Simulation summary

DFT-HSE06 run on bixbyite indium sesquioxide [Ia-3], In-site Ca (Ca_In), charge +1, spin 1, on the In site with 6 O at a mean 2.18 Å, about Ci symmetry, nucleus: In with 6 O at 2.11 to 2.24 Å, 2.23 Å from the atom with the most spin, mean of 2 alike (remark: a lower, rearranged state exists; the isotropic part lacks core polarization) finished: ¹¹⁵In hyperfine A-tensor eigenvalue with the smallest absolute value = -32.8 MHz, indium-115 hyperfine tensor eigenvalue with the second-largest absolute value = -33.8 MHz, ¹¹⁵In hyperfine A-tensor eigenvalue with the largest absolute value = -37.4 MHz